formula; symmetry; functional; remark; result
C20H17ClN2O4; P1; r2SCAN+rVV10; -; "elastic constant (C45) 2.8 GPa; elastic constant (C46) -0.9 GPa; elastic constant (C56) -4.3 GPa"
GeP; #160; r2SCAN+rVV10; -; "interband onset 2.07 eV; sunlight absorbed by an opaque piece 66 %; daylight through a 10 nm film 52 %; width of hyperbolic range 0.00 eV; mean interband ε2 from 800 to 2500 nm 0.03"
WAlSi; #43; r²SCAN; metallic, and in good metals electrons carry most of the heat; "bulk over shear modulus 1.70; longitudinal sound speed 6.27 km/s; transverse sound speed 3.60 km/s; mean sound speed 4.00 km/s; Debye temperature 492 K; minimum lattice thermal conductivity 1.3 W/(m K)"
CaMn₃O(PO₄)₃; #11; r2SCAN+U; -; magnetic moment 0.60 μB per atom